{"formula": "rhombohedral TlAlSSe", "sg": "R3m", "case": "(11-20) surface plane, slab thickness = 3.7 Å", "xc": "PBEsol", "ionization potential [eV]": 5.8}
{"formula": "trigonal ZrPtS2Se2", "sg": "P3m1", "case": "substitutional vanadium on the Zr site, substituted fraction x = 1/4", "xc": "PET-OMat-S (machine-learned potential)", "remark": "doubtful: it includes the strain energy of another functional's geometry", "substitution energy [eV]": 2.5}